Computed values

| Compound | Symmetry | Case | Theory | Result |
|---|---|---|---|---|
| CuMg2InSe4 | I-42m | temperature: 600, bands: hse06, carriers: electrons, doping: 19 | AMSET without the carriers' screening of phonons (r2SCAN's bands fitted to HSE06's, with spin-orbit coupling) | S (AMSET, ne = 10¹⁹ cm⁻³, T = 600 K) -178 μV/K; maximum n-type power factor at 600 K (AMSET) 4.7 μW/(cm K²); maximum n-type power factor along the best axis at 600 K (AMSET) 5.0 μW/(cm K²); ratio of the maximum n-type power factor along the best axis to the worst-axis power factor at the same carrier concentration (AMSET, 600 K) 1.2; zT_max (n-type, 600 K, assumed κ_lat) 0.24 |
| AgCuCdSiTe4 | I-4 | - | AMSET without the carriers' screening of phonons (r2SCAN's bands fitted to HSE06's, with spin-orbit coupling) | S (AMSET, ne = 10¹⁹ cm⁻³, T = 600 K) -202 μV/K; polar optical phonon scattering rate of electrons in the pure crystal at 600 K 32.2 per ps; fraction of electron scattering due to polar phonons in the pure crystal at 600 K 90 % |
| Ge3As2P | C2/m | - | AMSET without the carriers' screening of phonons (r2SCAN's bands fitted to HSE06's, with spin-orbit coupling) | S (AMSET, ne = 10¹⁹ cm⁻³, T = 600 K) -400 μV/K; polar optical phonon scattering rate of electrons in the pure crystal at 600 K 13.7 per ps; fraction of electron scattering due to polar phonons in the pure crystal at 600 K 59 %; n-type electrical conductivity from AMSET at a carrier density of 10¹⁹ cm⁻³ and T = 600 K 164 S/cm |
| Ag2MgGeS4 | Pc | temperature: 600, bands: hse06, carriers: electrons, doping: 19 | AMSET without the carriers' screening of phonons (r2SCAN's bands fitted to HSE06's, with spin-orbit coupling) | S (AMSET, ne = 10¹⁹ cm⁻³, T = 600 K) -213 μV/K; maximum n-type power factor at 600 K (AMSET) 3.9 μW/(cm K²); maximum n-type power factor along the best axis at 600 K (AMSET) 4.2 μW/(cm K²); ratio of the maximum n-type power factor along the best axis to the worst-axis power factor at the same carrier concentration (AMSET, 600 K) 1.2; zT_max (n-type, 600 K, assumed κ_lat) 0.20 |
| Ag2GaBS4 | I-4 | temperature: 600, bands: hse06, carriers: electrons, doping: 19 | AMSET without the carriers' screening of phonons (r2SCAN's bands fitted to HSE06's, with spin-orbit coupling) | S (AMSET, ne = 10¹⁹ cm⁻³, T = 600 K) -203 μV/K; maximum n-type power factor at 600 K (AMSET) 4.5 μW/(cm K²); maximum n-type power factor along the best axis at 600 K (AMSET) 4.6 μW/(cm K²); ratio of the maximum n-type power factor along the best axis to the worst-axis power factor at the same carrier concentration (AMSET, 600 K) 1.0; zT_max (n-type, 600 K, assumed κ_lat) 0.23 |
| Zn2Sn2Sb3P | C2 | temperature: 600, carriers: electrons, doping: 19 | AMSET, without screening, in r2SCAN with spin-orbit coupling | S (AMSET, ne = 10¹⁹ cm⁻³, T = 600 K) -240 μV/K |
| chalcopyrite ZnSnAs2 | I-42d | - | AMSET without the carriers' screening of phonons (r2SCAN's bands fitted to HSE06's, with spin-orbit coupling) | S (AMSET, ne = 10¹⁹ cm⁻³, T = 600 K) -94 μV/K; polar optical phonon scattering rate of electrons in the pure crystal at 600 K 9.0 per ps; fraction of electron scattering due to polar phonons in the pure crystal at 600 K 90 % |
| SiTeS | P-1 | temperature: 600, bands: hse06, carriers: electrons, doping: 19 | AMSET without the carriers' screening of phonons (r2SCAN's bands fitted to HSE06's, with spin-orbit coupling) | S (AMSET, ne = 10¹⁹ cm⁻³, T = 600 K) -465 μV/K; maximum n-type power factor at 600 K (AMSET) 11.4 μW/(cm K²); maximum n-type power factor along the best axis at 600 K (AMSET) 20.2 μW/(cm K²); ratio of the maximum n-type power factor along the best axis to the worst-axis power factor at the same carrier concentration (AMSET, 600 K) 29.4; zT_max (n-type, 600 K, assumed κ_lat) 0.54 |
| stannite Cu2CdSiTe4 | I-42m | temperature: 600, carriers: electrons, doping: 19 | AMSET, without screening, in r2SCAN with spin-orbit coupling | S (AMSET, ne = 10¹⁹ cm⁻³, T = 600 K) -265 μV/K |
| MgSnAsP | Cc | temperature: 600, bands: hse06, carriers: electrons, doping: 19 | AMSET without the carriers' screening of phonons (r2SCAN's bands fitted to HSE06's, with spin-orbit coupling) | S (AMSET, ne = 10¹⁹ cm⁻³, T = 600 K) -153 μV/K; maximum n-type power factor at 600 K (AMSET) 8.1 μW/(cm K²); maximum n-type power factor along the best axis at 600 K (AMSET) 9.8 μW/(cm K²); ratio of the maximum n-type power factor along the best axis to the worst-axis power factor at the same carrier concentration (AMSET, 600 K) 1.6; zT_max (n-type, 600 K, assumed κ_lat) 0.37 |
| B3 magnesium telluride | - | temperature: 600, bands: hse06, carriers: electrons, doping: 19 | AMSET without the carriers' screening of phonons (r2SCAN's bands fitted to HSE06's, with spin-orbit coupling) | S (AMSET, ne = 10¹⁹ cm⁻³, T = 600 K) -195 μV/K; maximum n-type power factor at 600 K (AMSET) 6.3 μW/(cm K²); maximum n-type power factor along the best axis at 600 K (AMSET) 6.3 μW/(cm K²); ratio of the maximum n-type power factor along the best axis to the worst-axis power factor at the same carrier concentration (AMSET, 600 K) 1.0; zT_max (n-type, 600 K, assumed κ_lat) 0.20 |
| CuZn2AlTe4 | I-42m | - | AMSET without the carriers' screening of phonons (r2SCAN's bands fitted to HSE06's, with spin-orbit coupling) | S (AMSET, ne = 10¹⁹ cm⁻³, T = 600 K) -228 μV/K; polar optical phonon scattering rate of electrons in the pure crystal at 600 K 37.4 per ps; n-type electrical conductivity from AMSET at a carrier density of 10¹⁹ cm⁻³ and T = 600 K 208 S/cm |